{"formula": "gas-phase abstraction from Sn(CH3)4 by OH to form Sn(CH2)(CH3)3 and H2O", "xc": "ωB97X-D3(BJ)", "entropy change from separated reactants to the transition state on the doublet potential energy surface at 298 K and 1 bar [J/(mol K)]": -108.2, "zero-point energy correction to the activation enthalpy from separated reactants (doublet pathway) [kJ mol⁻¹]": -5.2}
{"formula": "diamond cubic Si", "sg": "Fd-3m", "case": "Zn on Si's site next to interstitial Co, charge -1, spin 1, about C3v symmetry, nucleus: Si with 4 Si at 2.34 to 2.39 Å and 1 Co at 2.48 Å, 2.48 Å from the atom with the most spin, mean of 3 alike", "xc": "HSE06 hybrid DFT", "∫(ρ↑ − ρ↓) dV over the atom's Voronoi cell [electrons]": 0.013, "s-projected spin magnetization within the atom's PAW sphere [electrons]": 0.001, "p-orbital spin population in the atom's PAW sphere [electrons]": 0.011, "atomic d spin population ρ_d (PAW sphere) [electrons]": -0.003}
{"formula": "AlAs", "sg": "F-43m", "case": "recoiling As atom, bonded to 4 Al, 144-atom cell at 0 K, kicked about 3° off [100], 52° from pointing at a bonded neighbour, on a line that passes 1.9 Å from the Al atom 4.3 Å ahead", "xc": "r2SCAN molecular dynamics", "maximum displacement of the primary knock-on atom after a recoil of 6.91 eV [Å]": 1.64, "maximum displacement of the primary knock-on atom after a recoil of 8.29 eV [Å]": 1.92, "maximum displacement of the primary knock-on atom after a recoil of 9.95 eV [Å]": 2.58, "maximum displacement of the primary knock-on atom after a recoil of 11.9 eV [Å]": 3.12, "maximum displacement of the primary knock-on atom after a recoil of 13.1 eV [Å]": 3.61, "maximum displacement of the primary knock-on atom after a recoil of 14.3 eV [Å]": 5.35}
{"formula": "polar orthorhombic (Pca21) HfO2 with Gd on 6.25% of the cation sites and compensating vacancies on 1.56% of the O sites", "case": "(001) film at +1% biaxial strain, one quasi-random Hf30Gd2O63 cell, uniform polarization reversal through the tetragonal structure", "xc": "r2SCAN+rVV10", "remark": "the tetragonal structure is no minimum here, so the path may pass by others", "anion switching displacement relative to the cations (mean) [Å]": 0.520, "path-averaged Z* per anion [e]": -1.90}
{"formula": "zinc-blende SiGe", "sg": "F-43m", "case": "Ir on Si's site, an ordered alloy, charge 0, spin 1/2, about C3v symmetry, nucleus: Ge with 4 Si at 2.40 to 2.41 Å, 6.13 Å from the atom with the most spin, mean of 3 alike", "xc": "HSE06 hybrid DFT", "remark": "the isotropic part lacks core polarization", "a_iso(⁷³Ge) [MHz]": -7.44, "⁷³Ge axial hyperfine parameter b (defined by A∥ = a + 2b) [MHz]": -0.94}
{"formula": "wurtzite GaN", "sg": "P6_3mc", "case": "Mn_Ga-B_Ga complex, charge +2, Cs symmetry, local vibrational mode: the 4th highest of 8 found about its light atoms, mostly of atoms other than the defect's B, in a phonon gap", "xc": "r2SCAN meta-GGA", "highest single-atom kinetic energy fraction of the mode among 3 N neighbors at 1.53 Å from the defect B atom": 0.48, "mode kinetic energy fraction on N at 1.53 Å from the defect B atom (2nd highest value among 3 such neighbors)": 0.23, "squared amplitude of the normalized mass-weighted eigenvector on a N atom close to the defect": 0.06, "fraction of the mode's kinetic energy on an N atom 1.53 Å from the defect's B (3rd largest fraction among 3 such atoms)": 0.02}
{"formula": "rutile GeO2", "sg": "P42/mnm", "case": "Fe on Ge's site, charge 0, spin 1, about D2h symmetry, nucleus: O with 1 Fe at 1.87 Å and 2 Ge at 1.87 to 1.91 Å, 1.87 Å from the atom with the most spin, mean of 4 alike", "xc": "HSE06 hybrid DFT", "principal component of A(¹⁷O) with the smallest absolute value [MHz]": 1.32, "¹⁷O A-tensor eigenvalue of intermediate magnitude [MHz]": 8.44, "largest-magnitude principal value of the ¹⁷O hyperfine tensor [MHz]": -12.9, "core-polarization contribution to the ¹⁷O isotropic hyperfine coupling constant [MHz]": 0.89}
{"formula": "bare AlN(10-10) surface", "case": "surface N atom (bonded to 3 Al, and to Al of the adsorbate; level with the adsorbate-free surface's top heavy atom; one of 2 alike) beside reacted AlEt3 (split into C4H10Al (on Al and N) and C2H5 (on Al)), adsorbate coverage of 1.08 per nm²", "xc": "HSE06 ΔSCF on r2SCAN+rVV10 geometries", "remark": "its lab check passed, but had no case like this; other products may be lower", "E_B(N 1s) (adsorbate-free surface E_vac = 0, calibrated to one experimental line) [eV]": 401.06, "nitrogen 1s core-electron binding energy shift (ΔCEBE) from the same level in the substrate [eV]": -0.06}
{"formula": "single Sb adatom supported on a WS2 monolayer sheet", "xc": "r2SCAN+rVV10", "remark": "this method missed its lab check on barriers; the search for paths was incomplete", "surface migration energy by the hopping mechanism, easiest direction [eV]": 0.010}
{"formula": "[Zn(C6H18N4)(H2O)2]²⁺ dissolved in water", "case": "distorted octahedral, singlet, ligand bound by 4 amine N; ligand, in any protonation state: triethylenetetramine", "xc": "B3LYP-D4/C-PCM with no outer waters", "O–H bond length of the H with the most positive partial charge [Å]": 0.971, "ZPVE [kJ mol⁻¹]": 824.4, "CN(Zn)": 6}
{"formula": "amorphous In-Ga-Zn-O (In:Ga:Zn = 1:1:4)", "case": "In atom (with a share of the trapped electrons; neighbours O at 2.15, 2.23, 2.29 and 2.31 Å; nearest metal Zn at 2.72 Å; 1.51 Å from the defect) at an O vacancy (charge 0; the missing O was bonded to 2 In and 2 Zn; nearest metals In at 1.5 Å, Zn at 1.8 Å, Zn at 2.2 Å, Ga at 3.0 Å and In at 3.1 Å)", "xc": "r2SCAN meta-GGA", "remark": "such values missed their lab check, which had only other elements; a learned potential made the glass", "¹¹⁵In nuclear quadrupole coupling constant (C_Q) [MHz]": -239, "quadrupole asymmetry parameter η": 0.60}
{"formula": "H interstitial near the HfO2–Si(001) interface", "case": "amorphous HfO2 against the lower Si(001) face, interface 2, 0.6 Å into the HfO2, with 1 O bond(s) at charge +1 and 1 Si bond(s) at charge -1", "xc": "HSE06 hybrid DFT", "remark": "one site in one model; one charge is only metastable; this method missed its lab check; includes rebonding", "mass-weighted distortion ΔQ (+1/0) [amu^½ Å]": 6.7}
{"formula": "organosilicate glass (SiCOH) with CH2 as a quarter of its bridges (modelled as Si32C16O48H32)", "case": "reaction Si-C + HBr → Si-Br + H-C of one molecule with one Si-C bond, at one 1.87 Å bond picked for a low transition state, with the attacked Si bonded to 2 O and 2 C, and the leaving C to 2 H and 2 Si at angles of 108°, 108° and 120° to the bond, before the molecule comes", "xc": "r2SCAN+rVV10", "remark": "the glass is a bond-switching model", "net atomic charge on the attacked Si (Bader) [e]": 3.03, "Bader charge on the leaving C atom [e]": -1.44}
{"formula": "SiCl2F adsorbed on Si/Ti-terminated Ti5Si3(0001)", "xc": "RPBE//rev-vdW-DF2", "remark": "the same calculation in rev-vdW-DF2 missed its lab check; the program warned about an electronic state", "formation energy ΔE_f with respect to gaseous HF, SiH4, HCl and H2 [eV]": -3.87}
{"formula": "parallel bilayer of SnS2 sliding from AbC AbC to AbC BcA stacking", "case": "stacking listed bottom to top, anions in uppercase", "xc": "optB86b-vdW", "remark": "not checked against measurements", "interlayer shear strength τ_s out of AbC AbC stacking [MPa]": 455}
{"formula": "the reaction 1/2 [RuCl2(CO)3]2(g) + Zn(C2H5)2(g) → Ru(s) + ZnCl2(g) + C2H4(g) + C2H6(g) + 3 CO(g)", "xc": "optB88-vdW//rev-vdW-DF2", "remark": "this method missed its lab check, putting depositions too far uphill", "reaction energy (electronic) [eV]": 1.71, "free energy of reaction, ΔG_r, at 200 °C and a partial pressure of 1 bar for each gas [eV]": -1.56, "free energy of reaction, ΔG_r, at 300 °C and a partial pressure of 1 bar for each gas [eV]": -2.19, "free energy of reaction, ΔG_r, at 400 °C and a partial pressure of 1 bar for each gas [eV]": -2.80}